First-principles data

Compound; Theory; Remark; Log10 of the forward rate constant in s⁻¹ (200 °C, per site at unit coverages); Log10 of the forward rate constant in s⁻¹ (300 °C, per site at unit coverages); Log10 of the forward rate constant in s⁻¹ (400 °C, per site at unit coverages); Log10 of the backward rate constant in s⁻¹ (300 °C, per site at unit coverages)
the reaction AlH(CH3)2* + CoCl2* → AlH(CH3)2Cl* + CoCl* on Al/Co-terminated CoAl(110); harmonic transition-state theory on optB88-vdW//rev-vdW-DF2; "the same calculation in rev-vdW-DF2 missed its lab check on barriers; the program warned about an electronic state; close to its periodic image, so may depend on the cell's size; only an estimate, as no saddle converged; further bonds break past the saddle"; 9.5; 9.9; 10.2; 9.0